## TaZrTi2N4 (Pmm2)
SevenNet-l3i5 (machine-learned potential) results
volume per atom: 10.5 A^3/atom

## CaAg2GeS4 (I222), -0.75% uniaxial strain parallel to [100]
SevenNet-0 (machine-learned potential) results
volume per atom: 22.3 A^3/atom

## ScGaAl2N4 (P3m1), -0.5% uniaxial strain along [0001]
DFT-LDA results
volume per atom: 11.3 A^3/atom

## Mg6AuGa (I4/mmm)
optB86b-vdW results
volume per atom: 20.0 A^3/atom

## Cd4SSeTe2 (R3m)
r²SCAN results
volume per atom: 31.0 A^3/atom

## NbMoSeTe3 (P3m1)
rVV10 results
volume per atom: 26.1 A^3/atom

## Ti3VC2 (R-3m)
MACE-MPA-0 (machine-learned potential) results
volume per atom: 12.6 A^3/atom

## LaIrCu (Imma)
MACE-MPA-0 (machine-learned potential) results
volume per atom: 18.7 A^3/atom